Simulation summary

formula  system  method  remark  result
the reaction Mo(N(CH3)2)(NH2)* → Mo(N(CH3)2)* + NH2* on Mo/N-terminated β-Mo2N(001)  -  harmonic transition-state theory on RPBE//rev-vdW-DF2  -  decadic logarithm of the forward rate coefficient in s⁻¹ at 200 °C 1.2; decadic logarithm of the forward rate coefficient in s⁻¹ at 300 °C 3.2; decadic logarithm of the forward rate coefficient in s⁻¹ at 400 °C 4.7; log10(k$_{rev}$/s⁻¹) at 300 °C, per site at unit coverages 11.2
loss of one Cl atom from adsorbed SiClF$_2$ to the surface, forming SiF$_2$* and Cl*, on Si-terminated WSi$_2$(112) in the tetragonal phase  -  harmonic transition-state theory on r2SCAN+rVV10//rev-vdW-DF2  the same calculation in rev-vdW-DF2 missed its lab check on barriers; the saddle has no imaginary mode on a rigid slab; the surface itself rearranges  decadic logarithm of the forward rate coefficient in s⁻¹ at 200 °C 10.6; decadic logarithm of the forward rate coefficient in s⁻¹ at 300 °C 10.9; decadic logarithm of the forward rate coefficient in s⁻¹ at 400 °C 11.1; log10(k$_{rev}$/s⁻¹) at 300 °C, per site at unit coverages 8.2
reaction Ru(Cp)* → Ru(cyclo[CCHCHCHCH])* + H* on Ru(10-15)  -  harmonic transition-state theory on rev-vdW-DF2  this method missed its lab check on barriers; the barrier may be far too high, as the path may not begin at the reactant's lowest pose  decadic logarithm of the forward rate coefficient in s⁻¹ at 200 °C 3.8; decadic logarithm of the forward rate coefficient in s⁻¹ at 300 °C 5.4; decadic logarithm of the forward rate coefficient in s⁻¹ at 400 °C 6.6; log10(k$_{rev}$/s⁻¹) at 300 °C, per site at unit coverages 4.6
reaction Ni(iPr-amd)2* → Ni(CH3CH(CH3)NC(CH3)NC(CH3)CH3)(iPr-amd)* + H* on Al/Ni-terminated NiAl(110) precovered with 0.6 iPr-amd per nm²  1.64 nm² cell, iPr-amd: N,N'-diisopropylacetamidinate  harmonic transition-state theory on RPBE//rev-vdW-DF2  may be too fast, as any rise to the separated fragments isn't counted; the reactant is unbound in this method, so this means little  decadic logarithm of the forward rate coefficient in s⁻¹ at 200 °C -4.5; decadic logarithm of the forward rate coefficient in s⁻¹ at 300 °C -1.6; decadic logarithm of the forward rate coefficient in s⁻¹ at 400 °C 0.5
NHN(a) → NH(a) + N(a) on the Mo(111) facet  -  harmonic transition-state theory on optB88-vdW//rev-vdW-DF2  the same calculation in rev-vdW-DF2 missed its lab check on barriers  decadic logarithm of the forward rate coefficient in s⁻¹ at 200 °C 12.5; decadic logarithm of the forward rate coefficient in s⁻¹ at 300 °C 12.6; decadic logarithm of the forward rate coefficient in s⁻¹ at 400 °C 12.7; log10(k$_{rev}$/s⁻¹) at 300 °C, per site at unit coverages -4.7
SiF$_3$CH$_3$(ads) → CH$_3$(ads) + SiF$_3$(ads) on C49-TiSi$_2$(021) (Si termination, a < c < b)  -  harmonic transition-state theory on r2SCAN+rVV10//rev-vdW-DF2  the same calculation in rev-vdW-DF2 missed its lab check on barriers  decadic logarithm of the forward rate coefficient in s⁻¹ at 200 °C -8.6; decadic logarithm of the forward rate coefficient in s⁻¹ at 300 °C -5.1; decadic logarithm of the forward rate coefficient in s⁻¹ at 400 °C -2.6; log10(k$_{rev}$/s⁻¹) at 300 °C, per site at unit coverages -10.7; log10 γ at 300 °C, γ = reaction probability per gas-surface collision -18.2
the reaction CH3C(CH)O* → CH3C(C)O* + H* on Co(0001)  -  harmonic transition-state theory on r2SCAN+rVV10//rev-vdW-DF2  the same calculation in rev-vdW-DF2 missed its lab check on barriers  decadic logarithm of the forward rate coefficient in s⁻¹ at 200 °C 2.3; decadic logarithm of the forward rate coefficient in s⁻¹ at 300 °C 4.3; decadic logarithm of the forward rate coefficient in s⁻¹ at 400 °C 5.8; log10(k$_{rev}$/s⁻¹) at 300 °C, per site at unit coverages 8.8
acac ligand loss from Zn(acac)* to give Zn* + acac* on Ir(111)  acac: acetylacetonate  harmonic transition-state theory on RPBE//rev-vdW-DF2  -  decadic logarithm of the forward rate coefficient in s⁻¹ at 200 °C 6.8; decadic logarithm of the forward rate coefficient in s⁻¹ at 300 °C 8.0; decadic logarithm of the forward rate coefficient in s⁻¹ at 400 °C 8.9; log10(k$_{rev}$/s⁻¹) at 300 °C, per site at unit coverages 10.1
reaction AlH(CH3)2F* + RuF4* → Al(CH3)2F* + RuHF4* on the Al-terminated RuAl(100) surface  -  harmonic transition-state theory on rev-vdW-DF2  this method missed its lab check on barriers; the barrier may be too low, as DFT didn't follow the whole path; a much lower path may exist  log10 of the site-normalized forward rate constant in s⁻¹ at unit coverages, 200 °C -2.3; log10 of the site-normalized forward rate constant in s⁻¹ at unit coverages, 300 °C 0.4; log10 of the site-normalized forward rate constant in s⁻¹ at unit coverages, 400 °C 2.3; log10(k$_{rev}$/s⁻¹) at 300 °C, per site at unit coverages 5.4
reaction IrCp(CO)2* → Ir(CO)2* + (Cp)* on Al/Ir-terminated IrAl(110)  -  harmonic transition-state theory on rev-vdW-DF2  this method missed its lab check on barriers; DFT didn't follow the whole path  decadic logarithm of the forward rate coefficient in s⁻¹ at 200 °C 8.4; decadic logarithm of the forward rate coefficient in s⁻¹ at 300 °C 9.2; decadic logarithm of the forward rate coefficient in s⁻¹ at 400 °C 9.8; log10(k$_{rev}$/s⁻¹) at 300 °C, per site at unit coverages 7.0; log10 γ at 300 °C, γ = reaction probability per gas-surface collision 0.0
reaction Si2H6* → SiH3SiH2* + H* on Ni/Si-terminated NiSi(111) precovered with 1.9 acac per nm²  1.54 nm² cell, acac: acetylacetonate  harmonic transition-state theory on rev-vdW-DF2  this method missed its lab check on clean surfaces' barriers; getting through the layer probably has a higher barrier; no saddle, as the path falls straight to the products  decadic logarithm of the forward rate coefficient in s⁻¹ at 200 °C 10.3; decadic logarithm of the forward rate coefficient in s⁻¹ at 300 °C 10.4; decadic logarithm of the forward rate coefficient in s⁻¹ at 400 °C 10.5; log10(k$_{rev}$/s⁻¹) at 300 °C, per site at unit coverages 3.1; decadic logarithm of the reactive sticking coefficient at 300 °C in the absence of blocking by the layer -1.0
surface dissociation step Al(CH$_3$)$_3$Cl* + * → Al(CH$_3$)$_3$* + Cl* on Al/Co-terminated CoAl(110)  -  harmonic transition-state theory on rev-vdW-DF2  this method missed its lab check on barriers; the barrier may be too low, as DFT didn't follow the whole path  decadic logarithm of the forward rate coefficient in s⁻¹ at 200 °C 11.8; decadic logarithm of the forward rate coefficient in s⁻¹ at 300 °C 12.0; decadic logarithm of the forward rate coefficient in s⁻¹ at 400 °C 12.2; log10(k$_{rev}$/s⁻¹) at 300 °C, per site at unit coverages 7.7